Simulation summary

| formula | space group | system | functional | distance between As and its nearest neighbor Sb in the +2 charge state [Å] | As off-site displacement, q = +2 [Å] |
|---|---|---|---|---|---|
| AlSb | #216 | substitutional As impurity at the Al site (As_Al) | DFT-HSE06 | 2.71 | 0.05 |